First-principles data

## a-InGaZnO₄ model prepared by cooling at 270 K/ps, O atom (neighbours Ga at 1.82 Å (which has 3 O), Ga at 1.95 Å (5 O), In at 2.12 Å (5 O); 2.63 Å from the defect) at an O vacancy holding two H (charge 0; as two H on metals; the missing O was bonded to 2 Ga and 1 Zn; nearest metals Zn at 1.8 Å, Ga at 2.0 Å, Ga at 2.2 Å, In at 3.6 Å and Zn at 3.7 Å)
LAK ΔSCF on r2SCAN geometries results
remark: not checked against measurements; a learned potential made the glass; includes a lasting rearrangement of the glass
core-level O 1s binding-energy shift (relative to its element's mean in the defect-free film): 0.06 eV

## beta-gallium sesquioxide (space group C2/m), point defect As_{Ga}, charge 0, on the Ga site with 6 O at 1.94 to 2.07 Å, atom: O with 3 Ga at 1.84 to 1.97 Å and 1 As at 2.38 Å, 2.4 Å from the defect
r2SCAN ΔSCF results
remark: such values missed their lab check
core-level O 1s binding-energy shift (relative to the same site in the perfect crystal): -0.53 eV
core-level O 1s binding-energy shift (relative to the mean over O's sites in the perfect crystal): -0.43 eV
initial-state part of the O 1s shift (relative to the same site in the perfect crystal): -0.42 eV
final-state (screening) part of the O 1s shift (relative to the same site in the perfect crystal): -0.11 eV

## zircon-type hafnium(IV) silicate, F_{O}–v_{O} complex, charge +1, atom: O with 1 Si at 1.65 Å and 2 Hf at 2.12 to 2.24 Å, 2.4 Å from the defect
r2SCAN ΔSCF results
remark: such values missed their lab check
core-level O 1s binding-energy shift (relative to the perfect crystal): 0.44 eV
initial-state part of the O 1s shift (relative to the perfect crystal): 0.54 eV
final-state (screening) part of the O 1s shift (relative to the perfect crystal): -0.10 eV

## amorphous Al₂O₃ on an amorphous InGaZn₄O₇ substrate, O atom (bonded to 1 Si at 1.65 Å and 2 Zn at 2.05 to 2.09 Å; bonded to the added Si; 1.5 Å into the amorphous InGaZn4O7 from the interface) at Si on Zn's site with added H (charge +3; 2.3 Å into the amorphous InGaZn4O7 from the interface) in a stack
PBEsol ΔSCF on HSE06 geometries results
remark: atoms' shifts narrowly missed their lab check; one small model of the interface; includes a wider rearrangement of the stack
core-level O 1s binding-energy shift (relative to the mean line inside the amorphous InGaZn4O7 without the defect): 1.42 eV
initial-state part of the O 1s shift (relative to the mean line inside the amorphous InGaZn4O7 without the defect): 0.88 eV
final-state (screening) part of the O 1s shift (relative to the mean line inside the amorphous InGaZn4O7 without the defect): 0.54 eV